## CaH4O2BrCl in Imm2, orthorhombic
HSE06 results
calculated band gap: 6.14 eV

## Bi2Mg2BaO8 in R-3, rhombohedral
PET-OMat-S+D3(BJ) (machine-learned potential) results
shear modulus (Hill average): 30.15 GPa
Young's modulus (Hill average): 75.94 GPa
elastic constant C11: 133.1 GPa
elastic constant C12: 55.54 GPa
elastic constant C13: 21.41 GPa
elastic constant C33: 60.86 GPa